First-principles data

compound, case, functional, remark, result
methylated a-SiO₂ (SiOCH model) with 2.8 Si-CH₃ and 1.4 OH per nm², "ethanol adsorbed, A = 1.45 nm² per cell", transition-state theory on ωB97M-V//r2SCAN+rVV10, not checked against measurements; one patch of a glass that a learned potential made; the slab may have a lower form, activation energy of non-dissociative desorption at 250 °C (Arrhenius) 0.66 eV; log10 of the molecular desorption rate constant in s⁻¹ at 150 °C 8.6; log10 of the molecular desorption rate constant in s⁻¹ at 250 °C 10.2; log10 of the molecular desorption rate constant in s⁻¹ at 350 °C 11.2; log10 of the molecular desorption rate constant in s⁻¹ at 450 °C 11.9
amorphous Al2O3 with 7.2 OH per nm², "tricarbonyl(cycloheptatriene)molybdenum adsorbed on a full inhibitor layer of acetylacetone (enol) (bound by Hacac + OH* → C5H7O2* + H2O; 3.6 per nm²), less one molecule per cell,, 1.11 nm² cell", transition-state theory on ωB97M-V//r2SCAN+rVV10, not checked against measurements; one patch of a glass that a learned potential made; the slab has a lower form; with estimated vibrations, activation energy of non-dissociative desorption at 250 °C (Arrhenius) 0.69 eV; log10 of the molecular desorption rate constant in s⁻¹ at 150 °C 9.7; log10 of the molecular desorption rate constant in s⁻¹ at 250 °C 11.3; log10 of the molecular desorption rate constant in s⁻¹ at 350 °C 12.3
pristine W(110), "MoO2Cl2 adsorbed on a full inhibitor layer of pyridine (bound by pyridine → C5H4N* + ½ H2; 4.7 per nm²), less one molecule per cell,, A = 1.48 nm² per cell", transition-state theory on r2SCAN+rVV10, "not checked against measurements; it binds more strongly between the inhibitors; the adsorbed precursor has a lower state, perhaps behind a barrier; the inhibitors move aside, over an unknown barrier; with estimated vibrations", activation energy of non-dissociative desorption at 400 °C (Arrhenius) 2.69 eV; log10(A_des / s⁻¹) for molecular desorption at 400 °C 18.0; log10 of the molecular desorption rate constant in s⁻¹ at 250 °C -7.9; log10 of the molecular desorption rate constant in s⁻¹ at 400 °C -2.1; log10 of the molecular desorption rate constant in s⁻¹ at 550 °C 1.5
"amorphous Si₃N₄ film surface with NH₂ and NH site densities of 4.3 and 4.3 nm⁻², respectively", "tetrakis(ethylmethylamido)hafnium adsorbed, A = 2.33 nm² per cell", transition-state theory on optB88-vdW//r2SCAN+rVV10, not checked against measurements; one patch of a glass that a learned potential made; the slab has a lower form, activation energy of non-dissociative desorption at 250 °C (Arrhenius) 1.25 eV; log10 of the molecular desorption rate constant in s⁻¹ at 150 °C 6.4; log10 of the molecular desorption rate constant in s⁻¹ at 250 °C 9.3; log10 of the molecular desorption rate constant in s⁻¹ at 350 °C 11.2; log10 of the molecular desorption rate constant in s⁻¹ at 450 °C 12.6
pristine Ru(0001), "NH3 adsorbed on a full inhibitor layer of acetylacetone (enol) (bound by Hacac → C5H7O2* + ½ H2; 2.5 per nm²), A = 1.57 nm² per cell", transition-state theory on rev-vdW-DF2//r2SCAN+rVV10, r2SCAN+rVV10 missed its lab check on layers' densities and losses, activation energy of non-dissociative desorption at 250 °C (Arrhenius) 0.53 eV; log10 of the molecular desorption rate constant in s⁻¹ at 150 °C 10.9; log10 of the molecular desorption rate constant in s⁻¹ at 250 °C 12.1; log10 of the molecular desorption rate constant in s⁻¹ at 350 °C 12.9
a-HfO₂ with an OH site density of 6.7 sites/nm², "dichlorobis(cyclopentadienyl)hafnium adsorbed on a full inhibitor layer of (dimethylamino)trimethylsilane (bound by SiMe3(NMe2) + H* → SiC3H9* + C2H7N; 2.5 per nm²), A = 1.19 nm² per cell", transition-state theory on r2SCAN+rVV10, not checked against measurements; one patch of a glass that a learned potential made; with estimated vibrations, activation energy of non-dissociative desorption at 250 °C (Arrhenius) 0.68 eV; log10(A_des / s⁻¹) for molecular desorption at 250 °C 17.6; log10 of the molecular desorption rate constant in s⁻¹ at 150 °C 9.6; log10 of the molecular desorption rate constant in s⁻¹ at 250 °C 11.1; log10 of the molecular desorption rate constant in s⁻¹ at 350 °C 12.2